[r2SCAN with spin–orbit coupling] Ge1 K1 S3 Y1 (space group P2₁/m): valence-band spin-splitting energy = 0.00 meV, VB spin-splitting coefficient α = 0.00 eV Å, spin splitting ΔCB = 0.00 meV, conduction-band spin-splitting coefficient α = 0.00 eV Å
[r2SCAN+rVV10] InSnTe3 (space group C2/m): average QTAIM charge of In = 0.83 e, average QTAIM charge of Sn = 0.77 e, average QTAIM charge of Te = -0.53 e
[HSE06] Cl10 Co1 La6 (space group P-1): calculated lowest direct bandgap = 0.92 eV
[r²SCAN] metanatrolite (Na2Al2Si3O10) (space group C2): linear pressure coefficient of Eg = 82.2 meV/GPa, calculated ∂Eg/∂(ln V) = -3.57 eV, calculated dE_g^dir/d ln V = -3.57 eV, B = 43.4 GPa
[r²SCAN] La5ScIn6 (space group Immm): electron occupation of the 5d subshell per lanthanum atom = 2.2, occupied La 5d band center relative to the Fermi level = -1.78 eV, electron occupation of the 4f subshell per lanthanum atom = 0.1, occupied La 4f band center relative to the Fermi level = -1.02 eV, electron occupation of the 3d subshell per scandium atom = 1.7, occupied Sc 3d band center relative to the Fermi level = -1.40 eV
[r²SCAN] Ga15 In2 Mg2 (space group R-3m): reflectance (λ = 450 nm) = 83 %, reflectance (λ = 550 nm) = 82 %, reflectance (λ = 633 nm) = 83 %, reflectance (λ = 650 nm) = 83 %
[r²SCAN] In5 Mg2 (space group P4/mbm): unscreened intraband plasma energy = 7.56 eV, smallest principal value of unscreened ħω_p = 7.29 eV, first (lowest) plasmon energy = 11.39 eV, LSPR quality factor −ε′/ε″ (λ = 633 nm) = 2.1, solar-weighted absorptance of an optically thick sample = 12 %, daylight transmission at 10 nm thickness = 18 %
[r²SCAN] Al1 O8 Tl1 W2 (space group P-3m1): density of states effective mass for electrons = 14 m0, Nc at 300 K = 1.3e+21 cm⁻³, energy separation to the next conduction band = 0.00 eV, hole mass = 3.2 m0, valence band DOS mass = 9.3 m0, effective density of states in the valence band at 300 K = 7.1e+20 cm⁻³
[r²SCAN] Eu1 Hf1 S3 (space group Pnma): density of states effective mass for electrons = 0.66 m0, Nc at 300 K = 1.3e+19 cm⁻³, splitting between the lowest CB and the next like-spin CB = 0.04 eV, valence band DOS mass = 37 m0, effective density of states in the valence band at 300 K = 5.6e+21 cm⁻³, splitting between the top valence band and the next same-spin band = 0.00 eV
[r2SCAN+U] MnGa2O4 (space group C2/m): hole effective mass at 4° from the a* axis = 1.9 m0, effective mass of holes in the b direction = 2.6 m0, mh at 4° to [001] = 4.4 m0
[r2SCAN+rVV10] Hg3TeS2F6 (space group P-3m1): calculated energy band gap = 1.58 eV
[r2SCAN with spin–orbit coupling] cesium carbonate (space group P2₁/c): r2SCAN+SOC band gap = 3.99 eV
[r²SCAN] N1 Pt1 Sr1 (space group P4/mmm): average QTAIM charge of Sr = 1.49 e, average QTAIM charge of Pt = -0.21 e, average QTAIM charge of N = -1.27 e
[r2SCAN+U] hexagonal Cs₂NaFeF₆: energy above the hull (EAH) = 0.0 meV atom⁻¹, theoretical density = 4.43 g cm⁻³
[r²SCAN] HfZr2Zn (space group P4/mmm): electron occupation of the 5d subshell per hafnium atom = 3.0, occupied Hf 5d band center relative to the Fermi level = -1.47 eV, electron occupation of the 4d subshell per zirconium atom = 3.3, occupied Zr 4d band center relative to the Fermi level = -1.54 eV, electron occupation of the 3d subshell per zinc atom = 9.9, occupied Zn 3d band center relative to the Fermi level = -7.30 eV
[r²SCAN] Ag1 Li3 Se8 U3 (space group R-3m): average Bader volume per Li atom = 4.2 Å³, average Bader volume per Ag atom = 19.8 Å³, average Bader volume per U atom = 20.7 Å³, average Bader volume per Se atom = 34.6 Å³